Computed values

PBEsol gives off-center substitutional H at the Mo site in MoSi₂ [I4/mmm] (remark: not checked against measurements) a ΔE_f relative to the most stable H site (Mo-rich limit set by E_f = 0 for a native defect) of 6.03 eV, a ΔE_f relative to the most stable H site (Si-rich limit set by E_f = 0 for a native defect) of 0.00 eV and a relative formation energy of H (most stable site = 0) at chemical potentials midway between the two limits of 2.35 eV.

ωB97X-D3(BJ) gives gaseous TaF2Cl3 (name: trichlorodifluorotantalum) a r(Ta-F) (center to ligand) of 1.876 Å, a r(Ta-Cl) (center to ligand) of 2.270 Å, a Cl–Ta–Cl interatomic angle of 120 deg, a chlorine–tantalum–fluorine angle of 90 deg and a F–Ta–F interatomic angle of 180 deg.